Relaxed structures from a DFT study of an N vacancy near the interface of Al2O3 on GaN(0001)

They can include metastable forms and reference structures, such as a clean host or a free molecule. Learned potentials proposed many of the starting structures, and made any amorphous part.

A reaction's end (Al52Ga75H5N74O79, charge +2), relaxed in r2SCAN:
285
Lattice="11.4785 0 0 -0.4415 11.47 0 -0.3313 -0.3754 23.6772" pbc="T T T"
N 0.792 10.09 0.035
N 8.741 2.454 0.101
N 2.524 4.005 0.074
N 10.956 4.785 0.103
N 7.855 5.5 0.108
N 6.536 0.176 0.23
N 0.334 1.689 0.182
N 4.736 6.267 0.164
N 1.679 7.065 0.249
N 6.96 8.564 0.15
N 3.902 9.367 0.185
N 10.044 7.84 0.291
N 9.152 10.89 0.28
Ga 7.34 3.706 0.609
Ga 5.149 1.478 0.66
Ga 2.156 2.194 0.686
Ga 10.477 3.009 0.745
Ga 4.303 4.468 0.735
Ga 6.524 6.776 0.723
Ga 2.541 10.629 0.731
Ga 8.298 0.728 0.837
Ga 1.226 5.243 0.78
Ga 9.609 6.014 0.751
Ga 3.472 7.581 0.805
Ga 0.345 8.365 0.821
Ga 5.661 9.836 0.814
Ga 10.966 11.339 0.783
Ga 8.682 9.091 0.873
N 5.182 1.44 2.664
N 2.11 2.203 2.666
N 10.501 2.974 2.711
N 7.387 3.696 2.677
N 4.304 4.491 2.711
N 1.222 5.265 2.736
N 6.514 6.799 2.74
N 2.539 10.621 2.704
N 10.953 11.376 2.733
N 8.287 0.693 2.774
N 9.624 6.019 2.762
N 3.435 7.563 2.753
N 0.35 8.33 2.766
N 8.722 9.092 2.805
N 5.648 9.855 2.761
Ga 7.835 5.489 2.973
Ga 3.426 0.934 3.331
Ga 0.357 1.695 3.347
Ga 5.618 3.207 3.316
Ga 2.541 3.972 3.346
Ga 4.741 6.268 3.344
Ga 6.506 0.187 3.356
Ga 8.742 2.472 3.355
Ga 10.952 4.736 3.371
Ga 1.669 7.045 3.381
Ga 10.06 7.82 3.375
Ga 6.96 8.586 3.392
Ga 3.865 9.36 3.361
Ga 0.796 10.117 3.39
Ga 9.184 10.889 3.386
N 6.523 0.185 5.312
N 3.422 0.938 5.295
N 0.344 1.696 5.311
N 8.747 2.487 5.318
N 5.646 3.237 5.286
N 2.54 3.98 5.311
N 10.932 4.743 5.334
N 4.767 6.279 5.305
N 1.661 7.037 5.335
N 10.052 7.808 5.333
N 6.979 8.58 5.34
N 3.869 9.354 5.318
N 0.782 10.108 5.338
N 9.188 10.882 5.339
H 7.819 5.522 5.506
Ga 4.302 4.494 5.94
Ga -0.083 -0.081 5.998
Ga 8.293 0.662 5.969
Ga 5.173 1.429 5.953
Ga 2.102 2.196 5.978
Ga 10.521 2.952 5.998
Ga 7.367 3.588 6.012
Ga 1.249 5.256 5.997
Ga 9.788 6.075 6.045
Ga 6.421 6.898 6.011
Ga 3.415 7.578 5.957
Ga 0.366 8.338 5.994
Ga 8.751 9.105 5.991
Ga 5.623 9.886 5.964
Ga 2.544 10.631 5.976
N -0.072 -0.096 7.947
N 8.295 0.673 7.912
N 5.178 1.452 7.891
N 2.097 2.198 7.933
N 10.522 2.951 7.944
N 7.416 3.746 7.902
N 4.311 4.51 7.87
N 9.606 6.02 7.927
N 6.545 6.809 7.898
N 3.429 7.57 7.897
N 0.346 8.31 7.938
N 8.768 9.092 7.927
N 5.636 9.879 7.901
N 2.535 10.627 7.919
N 1.214 5.259 7.956
Ga 5.617 3.23 8.525
Ga 4.753 6.293 8.512
Ga 6.985 8.634 8.54
Ga 6.513 0.203 8.566
Ga 3.421 0.928 8.593
Ga 0.357 1.662 8.646
Ga 8.753 2.441 8.566
Ga 2.567 3.972 8.558
Ga 10.917 4.733 8.61
Ga 7.843 5.528 8.583
Ga 1.677 7.056 8.59
Ga 10.072 7.808 8.616
Ga 3.863 9.364 8.55
Ga 0.794 10.085 8.625
Ga 9.201 10.885 8.594
N 5.637 3.256 10.433
N 4.785 6.321 10.417
N 6.491 0.249 10.502
N 3.401 0.926 10.538
N 8.743 2.453 10.485
N 2.604 3.975 10.507
N 7.818 5.534 10.521
N 10.072 7.754 10.548
N 6.991 8.665 10.454
N 3.856 9.376 10.48
N 9.219 10.888 10.53
N 0.349 1.636 10.63
N 10.878 4.744 10.562
N 1.7 7.031 10.56
N 0.803 10.019 10.579
Ga 1.231 5.219 11.019
Ga 7.395 3.719 11.065
Ga 4.379 4.556 11.085
Ga 6.512 6.869 11.091
Ga 3.492 7.591 11.1
Ga 8.775 9.114 11.113
Ga 5.632 9.924 11.074
Ga 8.28 0.667 11.192
Ga 5.149 1.518 11.176
Ga 2.128 2.212 11.219
Ga 10.48 2.925 11.163
Ga 2.54 10.612 11.217
Ga 9.54 6.022 11.296
Ga 0.345 8.241 11.271
Ga -0.507 11.271 11.314
H 8.31 0.611 12.723
O 1.107 5.037 12.841
O 6.592 7.392 12.842
O 4.793 1.944 12.939
O 7.322 3.371 12.877
O 4.786 4.786 12.913
O 3.89 7.51 12.891
O 9.08 8.965 12.93
O 5.336 10.003 12.881
O 1.833 2.461 13.048
O 10.395 3.009 13.084
O 9.037 6.131 13.134
O -0.245 10.715 13.1
O 2.558 10.837 13.09
O 0.23 7.856 13.162
Al 8.148 7.677 13.682
Al 5.606 3.311 13.75
Al 0.508 3.602 13.802
Al 5.301 8.391 13.819
Al 8.727 2.904 13.898
Al 4.037 6.069 13.923
Al 0.847 6.387 13.948
Al 4.165 10.904 13.945
Al 10.575 9.208 14.086
Al 1.137 11.142 14.318
Al 2.84 2.404 14.532
O 8.659 1.329 14.752
O -0.283 5.233 14.825
O 2.438 6.2 14.761
Al 9.348 5.736 14.917
O 6.968 8.629 14.86
O 5.54 0.479 15.009
O 4.118 3.605 14.985
O 4.252 9.428 14.975
O 5.088 6.863 15.066
O 9.651 7.624 15.101
O 3.051 0.743 15.211
O 0.424 0.785 15.192
O 6.659 2.982 15.222
O 8.983 4.02 15.191
O 0.712 9.62 15.231
O 9.445 10.248 15.227
Al 10.149 0.506 15.382
O 1.36 3.152 15.366
Al 7.029 1.177 15.594
O 7.539 5.951 15.649
Al 7.96 9.649 15.952
Al 6.506 7.323 16.133
Al 7.463 4.229 16.284
Al 4.505 0.847 16.498
Al 2.432 6.505 16.508
Al 0.624 1.989 16.644
Al -0.143 5.079 16.63
O 7.254 11.103 16.567
Al 4.335 3.971 16.714
Al 4.077 9.169 16.665
O 10.326 1.462 16.848
O 0.749 6.527 16.877
O 2.599 8.225 16.854
Al 0.979 9.088 16.889
O 9.742 5.828 16.967
Al 9.621 7.613 17.02
O 7.972 8.276 17.09
O 6.145 1.454 17.208
O 3.807 2.375 17.266
O 5.914 4.538 17.348
O 3.223 5.219 17.419
O 5.332 8.062 17.355
O 10.767 8.902 17.437
O 0.007 3.579 17.521
O 3.979 10.763 17.464
O 8.493 3.83 17.777
Al 9.539 2.463 18.035
Al 7.135 0.377 18.083
O 1.517 1.417 18.136
O 1.555 9.858 18.475
Al 9.06 5.367 18.695
O 8.481 1.193 18.771
Al 3.267 2.315 18.943
O 9.692 7.217 19.014
Al 5.07 7.682 19.065
Al 10.272 9.317 19.11
Al 1.531 -0.019 19.207
Al 5.881 4.639 19.163
O 5.903 10.799 19.258
O -0.631 11.033 19.301
Al 0.306 3.467 19.385
O 2.131 3.683 19.366
Al 2.92 5.326 19.369
O 4.646 6.014 19.433
O 3.746 8.816 19.441
O 8.684 10.127 19.37
Al 4.09 10.659 19.36
O 10.55 2.205 19.506
O 10.689 4.952 19.496
O 1.662 6.646 19.456
O 3.391 0.609 19.607
Al 1.939 8.45 19.648
Al 9.859 0.506 19.676
O 4.802 3.279 19.66
O 7.517 5.213 19.697
Al -0.2 6.674 19.822
O 6.499 8.094 19.943
Al 7.11 9.69 19.862
O 0.107 8.514 20.084
O 1.575 -0.278 21.141
O 0.531 3.604 21.318
O 3.032 5.143 21.305
O 3.979 10.629 21.333
O 9.324 0.634 21.415
O 6.722 2.088 21.353
Al 5.225 2.941 21.518
O 2.034 8.647 21.475
O 3.408 2.289 21.56
O 8.942 3.867 21.589
O 5.803 4.769 21.563
Al 7.591 5.132 21.599
O 10.79 6.332 21.571
O 7.236 9.759 21.639
Al 3.163 0.461 21.663
O 8.013 6.908 21.746
Al 2.231 3.641 21.85
O 4.83 7.644 21.753
O 10.022 9.265 21.751
Al 0.472 9.592 21.754
Al 8.345 2.129 21.877
Al 10.604 4.525 21.872
Al 6.626 8.073 21.873
Al 4.469 5.899 21.965
Al 3.661 9.007 21.998
Al 9.625 7.533 22.133
Al 8.76 10.481 22.132
H -0.016 1.292 22.837
H 6.237 -0.23 22.885
H 1.345 6.719 22.905
N 3.087 0.512 23.65
N 5.247 2.859 23.654

A reaction's end (Al52Ga75H5N74O79, charge +2), relaxed in r2SCAN:
285
Lattice="11.4785 0 0 -0.4415 11.47 0 -0.3313 -0.3754 23.6772" pbc="T T T"
N 0.788 10.089 0.035
N 8.733 2.46 0.112
N 2.514 4.006 0.059
N 10.948 4.79 0.1
N 7.85 5.499 0.079
N 6.532 0.17 0.215
N 0.332 1.687 0.174
N 4.735 6.272 0.159
N 1.675 7.067 0.245
N 6.957 8.561 0.15
N 3.898 9.369 0.182
N 10.037 7.838 0.293
N 9.151 10.89 0.274
Ga 5.144 1.47 0.641
Ga 7.338 3.726 0.611
Ga 2.153 2.196 0.679
Ga 10.482 3.013 0.732
Ga 4.289 4.476 0.717
Ga 6.529 6.767 0.73
Ga 2.536 10.629 0.729
Ga 8.291 0.721 0.822
Ga 1.219 5.245 0.773
Ga 9.59 6.011 0.759
Ga 3.468 7.582 0.8
Ga 0.338 8.364 0.82
Ga 5.657 9.832 0.812
Ga 10.962 11.339 0.783
Ga 8.678 9.092 0.872
N 5.17 1.419 2.641
N 2.109 2.204 2.662
N 10.516 2.976 2.695
N 7.383 3.708 2.732
N 4.278 4.505 2.688
N 1.215 5.269 2.729
N 6.506 6.804 2.727
N 3.427 7.567 2.748
N 2.531 10.621 2.703
N 10.946 11.378 2.733
N 8.281 0.677 2.757
N 9.619 6.022 2.752
N 0.346 8.333 2.765
N 8.717 9.092 2.805
N 5.641 9.857 2.758
Ga 7.837 5.534 3.134
Ga 3.417 0.929 3.333
Ga 0.36 1.694 3.349
Ga 8.778 2.434 3.31
Ga 5.551 3.189 3.257
Ga 2.526 3.977 3.344
Ga 4.734 6.275 3.336
Ga 6.5 0.185 3.355
Ga 10.947 4.743 3.367
Ga 1.664 7.047 3.379
Ga 10.058 7.82 3.373
Ga 6.95 8.588 3.39
Ga 3.859 9.362 3.36
Ga 0.789 10.117 3.391
Ga 9.179 10.884 3.392
N 5.641 3.255 5.238
Ga 7.427 3.99 5.226
N 6.521 0.189 5.308
N 3.433 0.951 5.297
N 0.333 1.702 5.313
N 8.72 2.53 5.294
N 2.536 3.983 5.309
N 10.938 4.745 5.331
N 4.749 6.285 5.298
N 1.655 7.041 5.333
N 10.04 7.806 5.333
N 6.971 8.568 5.339
N 3.864 9.359 5.316
N 0.776 10.113 5.339
N 9.166 10.904 5.345
Ga 5.203 1.465 5.943
Ga 4.306 4.493 5.927
Ga 11.383 -0.077 5.996
Ga 8.27 0.72 5.97
Ga 2.098 2.199 5.974
Ga 10.496 2.961 5.994
Ga 1.245 5.259 5.994
Ga 9.753 6.057 6.026
Ga 6.435 6.855 5.987
Ga 3.411 7.582 5.954
Ga 0.357 8.337 5.991
Ga 8.738 9.113 5.986
Ga 5.621 9.885 5.961
Ga 2.544 10.641 5.972
H 7.552 3.567 7.134
N -0.076 -0.1 7.947
N 8.295 0.673 7.919
N 5.18 1.451 7.885
N 2.098 2.196 7.931
N 10.514 2.942 7.95
N 4.317 4.501 7.865
N 9.602 6.011 7.921
N 6.55 6.793 7.888
N 3.429 7.565 7.894
N 0.345 8.306 7.935
N 8.764 9.086 7.924
N 5.635 9.878 7.9
N 2.533 10.623 7.915
N 1.21 5.255 7.956
N 7.434 3.711 8.13
Ga 4.754 6.285 8.507
Ga 6.98 8.628 8.534
Ga 3.862 9.36 8.545
Ga 6.511 0.203 8.57
Ga 3.422 0.922 8.586
Ga 0.36 1.657 8.643
Ga 5.588 3.21 8.555
Ga 2.566 3.971 8.552
Ga 10.915 4.726 8.611
Ga 7.854 5.554 8.621
Ga 1.676 7.052 8.587
Ga 10.071 7.803 8.608
Ga 0.792 10.082 8.621
Ga 9.198 10.874 8.593
Ga 8.796 2.384 8.655
N 4.785 6.316 10.415
N 6.485 0.249 10.508
N 3.403 0.919 10.534
N 5.628 3.247 10.462
N 2.603 3.973 10.502
N 10.069 7.745 10.543
N 6.986 8.66 10.452
N 3.853 9.371 10.474
N 9.216 10.879 10.532
N 0.35 1.628 10.628
N 8.756 2.425 10.559
N 10.875 4.736 10.568
N 7.817 5.532 10.55
N 1.7 7.026 10.557
N 0.8 10.013 10.576
Ga 1.231 5.214 11.018
Ga 7.395 3.709 11.083
Ga 4.374 4.555 11.094
Ga 6.506 6.869 11.103
Ga 3.49 7.588 11.095
Ga 8.773 9.104 11.111
Ga 5.625 9.922 11.076
Ga 8.273 0.634 11.231
Ga 5.139 1.51 11.196
Ga 2.128 2.205 11.205
Ga 10.496 2.918 11.193
Ga 2.537 10.605 11.213
Ga 9.543 6.019 11.31
Ga 0.343 8.234 11.266
Ga -0.508 11.263 11.314
H 8.269 0.512 12.757
O 1.113 5.034 12.841
O 7.321 3.357 12.892
O 4.796 4.791 12.918
O 6.589 7.4 12.85
O 3.893 7.517 12.888
O 9.081 8.959 12.929
O 5.321 10.018 12.881
O 4.76 1.949 12.963
O 1.841 2.452 13.031
O 10.413 3.009 13.109
O 9.039 6.131 13.147
O -0.248 10.712 13.103
O 2.549 10.827 13.083
O 0.227 7.848 13.155
Al 8.146 7.678 13.689
Al 5.61 3.312 13.763
Al 0.536 3.595 13.809
Al 5.296 8.412 13.821
Al 8.738 2.913 13.912
Al 4.049 6.079 13.92
Al 0.855 6.387 13.946
Al 4.148 10.928 13.958
Al 10.574 9.203 14.088
Al 1.138 11.119 14.32
Al 2.882 2.38 14.49
O 8.674 1.336 14.755
O -0.266 5.238 14.839
O 2.449 6.198 14.754
Al 9.359 5.744 14.928
O 6.968 8.641 14.861
O 5.566 0.482 15.012
O 4.133 3.601 14.986
O 4.252 9.444 14.978
O 5.086 6.877 15.073
O 9.646 7.633 15.106
O 3.091 0.717 15.186
O 0.45 0.767 15.214
O 6.668 2.986 15.232
O 8.982 4.035 15.198
O 0.71 9.591 15.226
O 9.45 10.26 15.226
O 1.403 3.13 15.346
Al 10.169 0.516 15.385
Al 7.047 1.184 15.599
O 7.541 5.965 15.663
Al 7.965 9.661 15.948
Al 6.506 7.338 16.137
Al 7.46 4.242 16.287
Al 4.526 0.851 16.499
Al 2.454 6.52 16.494
Al 0.651 2.012 16.64
Al -0.12 5.128 16.643
O 7.268 11.112 16.574
Al 4.329 3.97 16.714
Al 4.089 9.185 16.668
O 10.341 1.516 16.829
O 0.755 6.609 16.838
O 2.627 8.23 16.855
Al 0.97 9.027 16.88
O 9.753 5.842 16.972
Al 9.608 7.625 17.028
O 7.966 8.293 17.093
O 6.157 1.462 17.214
O 3.811 2.371 17.263
O 5.907 4.543 17.349
O 3.206 5.217 17.414
O 5.338 8.075 17.361
O 10.751 8.913 17.438
O 0.081 3.624 17.512
O 3.992 10.774 17.473
O 8.496 3.843 17.778
Al 9.52 2.463 18.032
Al 7.136 0.375 18.087
O 1.528 1.424 18.139
O 1.547 9.843 18.462
Al 9.058 5.376 18.701
O 8.485 1.192 18.77
Al 3.262 2.31 18.938
O 9.683 7.222 19.018
Al 5.069 7.686 19.067
Al 10.275 9.332 19.11
Al 1.537 -0.026 19.193
Al 5.878 4.643 19.164
O 5.909 10.8 19.264
O -0.628 11.046 19.292
Al 0.311 3.48 19.375
O 2.141 3.682 19.384
Al 2.916 5.332 19.369
O 4.64 6.018 19.425
O 1.652 6.648 19.444
O 3.746 8.821 19.446
O 8.689 10.137 19.384
Al 4.096 10.661 19.367
O 10.552 2.22 19.485
O 10.689 4.962 19.489
O 3.392 0.605 19.609
Al 1.937 8.453 19.645
Al 9.866 0.518 19.681
O 4.804 3.275 19.656
O 7.514 5.215 19.7
Al -0.209 6.682 19.828
O 6.5 8.093 19.943
Al 7.115 9.688 19.863
O 0.103 8.518 20.084
O 1.574 -0.284 21.133
O 0.523 3.609 21.31
O 3.027 5.154 21.303
O 3.98 10.631 21.334
O 9.328 0.645 21.418
O 6.719 2.085 21.358
Al 5.222 2.942 21.508
O 2.031 8.643 21.473
O 3.412 2.291 21.561
O 8.94 3.864 21.584
O 5.795 4.769 21.553
Al 7.586 5.133 21.609
O 10.785 6.334 21.572
O 7.235 9.761 21.639
Al 3.159 0.461 21.658
O 8.011 6.911 21.743
O 4.829 7.647 21.749
Al 2.227 3.644 21.831
O 10.022 9.266 21.752
Al 0.471 9.59 21.755
Al 8.341 2.135 21.884
Al 10.598 4.527 21.873
Al 6.625 8.074 21.876
Al 4.467 5.904 21.964
Al 3.658 9.007 21.995
Al 9.62 7.535 22.136
Al 8.761 10.482 22.125
H -0.014 1.284 22.829
H 6.235 -0.243 22.871
H 1.341 6.723 22.901
N 3.079 0.51 23.642
N 5.246 2.862 23.668

A reaction's end (Al52Ga75H5N74O79, charge +2), relaxed in HSE06:
285
Lattice="11.4785 0 0 -0.4415 11.47 0 -0.3313 -0.3754 23.6772" pbc="T T T"
N 0.791 10.091 0.039
N 8.742 2.453 0.107
N 2.524 4.005 0.073
N 10.957 4.784 0.105
N 7.854 5.501 0.127
N 6.535 0.177 0.236
N 0.333 1.69 0.19
N 4.733 6.27 0.166
N 6.958 8.566 0.153
N 3.9 9.367 0.184
N 1.677 7.066 0.256
N 10.044 7.84 0.29
N 9.153 10.891 0.279
Ga 7.338 3.704 0.61
Ga 5.147 1.479 0.663
Ga 2.156 2.195 0.688
Ga 4.302 4.47 0.735
Ga 6.521 6.779 0.724
Ga 2.541 10.63 0.73
Ga 8.299 0.727 0.84
Ga 10.477 3.01 0.75
Ga 1.227 5.243 0.782
Ga 9.613 6.015 0.75
Ga 3.47 7.582 0.807
Ga 0.343 8.366 0.824
Ga 5.658 9.837 0.816
Ga 10.965 11.34 0.786
Ga 8.682 9.092 0.87
N 5.181 1.441 2.667
N 2.11 2.204 2.669
N 10.5 2.976 2.715
N 7.386 3.696 2.678
N 4.303 4.493 2.712
N 1.222 5.265 2.738
N 6.513 6.8 2.741
N 2.539 10.622 2.705
N 10.952 11.377 2.736
N 8.288 0.693 2.776
N 9.624 6.02 2.761
N 3.434 7.564 2.755
N 0.348 8.332 2.768
N 8.722 9.092 2.804
N 5.647 9.855 2.763
Ga 7.835 5.49 2.953
Ga 3.425 0.934 3.332
Ga 0.356 1.696 3.349
Ga 5.617 3.209 3.316
Ga 2.542 3.974 3.347
Ga 4.741 6.269 3.344
Ga 6.506 0.188 3.356
Ga 8.741 2.473 3.355
Ga 10.951 4.738 3.373
Ga 1.668 7.045 3.381
Ga 10.059 7.821 3.375
Ga 6.96 8.586 3.391
Ga 3.864 9.361 3.363
Ga 0.795 10.117 3.391
Ga 9.184 10.889 3.386
N 6.523 0.188 5.312
N 3.422 0.939 5.296
N 0.344 1.698 5.312
N 8.746 2.487 5.319
N 5.645 3.238 5.286
N 2.541 3.982 5.312
N 10.933 4.745 5.335
N 4.766 6.281 5.305
N 1.659 7.039 5.336
N 10.052 7.808 5.334
N 6.979 8.582 5.34
N 3.869 9.355 5.319
N 0.783 10.11 5.339
N 9.188 10.881 5.34
H 7.825 5.52 5.498
Ga 4.303 4.496 5.94
Ga -0.083 -0.08 5.997
Ga 8.294 0.663 5.967
Ga 5.171 1.431 5.952
Ga 2.102 2.198 5.978
Ga 10.521 2.954 5.997
Ga 7.366 3.583 6.012
Ga 1.25 5.257 5.996
Ga 9.794 6.078 6.047
Ga 6.413 6.908 6.014
Ga 3.413 7.58 5.957
Ga 0.366 8.341 5.993
Ga 8.751 9.106 5.991
Ga 5.623 9.889 5.962
Ga 2.544 10.633 5.976
N -0.071 -0.094 7.947
N 8.296 0.675 7.91
N 5.178 1.454 7.89
N 2.098 2.201 7.933
N 10.523 2.953 7.943
N 7.416 3.748 7.898
N 4.311 4.512 7.87
N 9.607 6.022 7.926
N 6.545 6.811 7.897
N 3.429 7.572 7.897
N 0.347 8.312 7.937
N 8.768 9.093 7.926
N 5.637 9.88 7.9
N 2.536 10.629 7.919
N 1.215 5.261 7.956
Ga 5.618 3.233 8.523
Ga 4.753 6.294 8.513
Ga 6.986 8.636 8.539
Ga 3.864 9.367 8.548
Ga 6.514 0.205 8.562
Ga 3.421 0.931 8.592
Ga 0.357 1.665 8.645
Ga 8.754 2.445 8.561
Ga 2.567 3.974 8.558
Ga 10.918 4.735 8.61
Ga 7.843 5.53 8.579
Ga 1.677 7.057 8.589
Ga 10.073 7.81 8.614
Ga 0.795 10.087 8.625
Ga 9.202 10.886 8.592
N 5.637 3.26 10.429
N 4.788 6.321 10.418
N 6.492 0.25 10.498
N 3.401 0.93 10.537
N 8.744 2.461 10.478
N 2.603 3.979 10.507
N 7.819 5.537 10.517
N 10.073 7.756 10.546
N 6.993 8.669 10.452
N 3.856 9.378 10.478
N 9.221 10.889 10.529
N 0.349 1.639 10.63
N 10.879 4.747 10.56
N 1.702 7.032 10.559
N 0.806 10.02 10.579
Ga 1.23 5.221 11.021
Ga 7.395 3.721 11.063
Ga 4.379 4.556 11.087
Ga 6.515 6.873 11.088
Ga 3.495 7.593 11.095
Ga 8.777 9.115 11.111
Ga 5.632 9.926 11.072
Ga 8.282 0.675 11.179
Ga 5.152 1.521 11.169
Ga 2.128 2.216 11.22
Ga 10.479 2.929 11.162
Ga 2.542 10.617 11.218
Ga 9.54 6.025 11.292
Ga 0.346 8.241 11.27
Ga -0.504 11.272 11.31
H 8.321 0.639 12.716
O 1.097 5.039 12.841
O 6.602 7.397 12.838
O 4.806 1.942 12.928
O 7.32 3.374 12.873
O 4.774 4.78 12.92
O 3.899 7.51 12.885
O 9.088 8.966 12.928
O 5.336 9.999 12.878
O 1.835 2.469 13.05
O 10.392 3.011 13.082
O 9.039 6.137 13.133
O -0.237 10.715 13.098
O 2.562 10.838 13.094
O 0.234 7.855 13.163
Al 5.601 3.303 13.749
Al 8.156 7.68 13.68
Al 0.504 3.603 13.8
Al 5.308 8.389 13.816
Al 8.719 2.904 13.897
Al 4.042 6.077 13.92
Al 4.168 10.894 13.944
Al 0.845 6.385 13.952
Al 10.581 9.212 14.082
Al 1.136 11.14 14.322
Al 2.827 2.402 14.542
O 8.659 1.329 14.751
O -0.286 5.233 14.825
O 2.443 6.2 14.756
Al 9.343 5.739 14.917
O 6.976 8.628 14.856
O 5.532 0.478 15.006
O 4.119 3.584 14.994
O 4.261 9.424 14.976
O 5.095 6.869 15.059
O 9.643 7.623 15.103
O 3.043 0.744 15.218
O 0.423 0.782 15.196
O 6.664 2.978 15.217
O 8.977 4.025 15.185
O 0.709 9.619 15.234
O 9.451 10.251 15.222
Al 10.149 0.507 15.38
O 1.347 3.149 15.365
Al 7.026 1.172 15.586
O 7.537 5.951 15.663
Al 7.969 9.645 15.943
Al 6.51 7.329 16.128
Al 7.464 4.227 16.282
Al 4.504 0.842 16.495
Al 2.435 6.498 16.504
Al 0.621 1.985 16.648
Al -0.145 5.075 16.627
O 7.258 11.098 16.553
Al 4.337 3.958 16.72
Al 4.078 9.163 16.664
O 10.327 1.463 16.844
O 2.598 8.22 16.849
O 0.753 6.52 16.866
Al 0.975 9.076 16.887
O 9.744 5.825 16.966
Al 9.615 7.608 17.021
O 7.972 8.281 17.086
O 6.148 1.441 17.198
O 3.811 2.365 17.278
O 5.915 4.522 17.352
O 3.227 5.214 17.417
O 5.331 8.057 17.355
O 10.766 8.892 17.44
O 0.005 3.577 17.522
O 3.979 10.757 17.463
O 8.499 3.828 17.775
Al 9.541 2.46 18.032
Al 7.139 0.364 18.07
O 1.51 1.418 18.146
O 1.547 9.85 18.474
Al 9.064 5.359 18.694
O 8.485 1.181 18.759
Al 3.267 2.314 18.954
O 9.691 7.204 19.009
Al 5.067 7.683 19.066
Al 10.278 9.319 19.11
Al 1.531 -0.023 19.208
Al 5.88 4.638 19.164
O 5.906 10.793 19.25
O -0.632 11.033 19.304
Al 0.305 3.462 19.384
O 2.131 3.682 19.371
Al 2.921 5.324 19.37
O 4.646 6.014 19.431
O 3.742 8.815 19.439
O 8.688 10.122 19.383
Al 4.088 10.654 19.355
O 10.544 2.205 19.505
O 10.69 4.948 19.497
O 1.66 6.645 19.456
O 3.388 0.603 19.606
Al 1.934 8.448 19.649
Al 9.856 0.504 19.677
O 4.801 3.283 19.669
O 7.519 5.204 19.697
Al -0.205 6.669 19.821
O 6.491 8.099 19.949
Al 7.111 9.69 19.866
O 0.102 8.508 20.086
O 1.576 -0.283 21.139
O 0.531 3.606 21.317
O 3.037 5.14 21.305
O 3.975 10.626 21.328
O 9.317 0.635 21.414
O 6.725 2.105 21.363
Al 5.224 2.948 21.525
O 2.03 8.647 21.473
O 3.408 2.285 21.558
O 8.942 3.869 21.599
O 5.805 4.775 21.569
Al 7.591 5.13 21.596
O 10.782 6.329 21.569
O 7.238 9.756 21.641
Al 3.161 0.456 21.662
O 8.008 6.906 21.75
Al 2.233 3.64 21.846
O 4.826 7.645 21.756
O 10.025 9.263 21.756
Al 0.472 9.592 21.757
Al 8.344 2.133 21.887
Al 10.604 4.524 21.874
Al 6.624 8.072 21.877
Al 4.469 5.9 21.968
Al 3.656 9.007 21.995
Al 9.622 7.532 22.132
Al 8.762 10.478 22.129
H -0.017 1.294 22.848
H 6.237 -0.232 22.894
H 1.342 6.721 22.914
N 3.086 0.513 23.652
N 5.244 2.861 23.66
